DFT results

Formula  Space group  Case  Theory  Remark  Result
La2NBr2F  Ibam  Zr on La's site, in the growth that favours it most  r2SCAN with HSE06 band edges  further charges may be stable  defect formation energy ΔHD,q (q = +1, EF = EV) -0.92 eV; defect formation energy ΔHD,q (q = 0, EF = EV) 2.08 eV; defect formation energy ΔHD,q (q = -1, EF = EV) 6.44 eV
SrCo2Sn8(110) slab  Cccm  Sr termination above 2 Sn and, on the other side, 4 Sn termination above Sr  r2SCAN meta-GGA  -  mean surface excess energy per unit area 0.53 J/m²; mean tensile surface stress averaged over in-plane directions 1.0 N/m
AlTaO4  I41md  F on O's site, site 8b at 0 0.2 0.25, in the growth that favours it most  r2SCAN with HSE06 band edges  further charges may be stable  defect formation energy at mid-gap -0.89 eV
Pt3In0.5Zn0.5  Pm-3m  configurationally random alloy  r2SCAN meta-GGA  -  enthalpy of formation -0.39 eV per atom
Sc2Se2S  C2/m  N on Se's site  r2SCAN with HSE06 band edges  -  acceptor level (0/1−) above Ev 0.01 eV; acceptor level (0/1−) below Ec 1.52 eV
orthorhombic MgGeN2  Pna21  lithium on the magnesium site  HSE06 hybrid DFT  further charges may be stable  acceptor level (0/1−) above Ev 0.81 eV; acceptor level (0/1−) below Ec 3.34 eV
BiSbTe3  P2/m  interstitial Bi  r2SCAN+rVV10 with HSE06 band edges  further charges may be stable  transition level (3+/1+) above Ev 0.51 eV; transition level (3+/1+) below Ec 0.12 eV
Zn2OS  I-42d  sulfur self-interstitial  r2SCAN with HSE06 band edges  -  number of unpaired electrons (q = +2) 0.00; number of unpaired electrons (q = +1) 1; number of unpaired electrons (q = 0) 0.00